| crystal | symmetry | functional | net spin moment [μB per atom] |
|---|---|---|---|
| trigonal TiPtS$_{3}$Se | P3m1, no. 156 | optB88-vdW | 0.1 |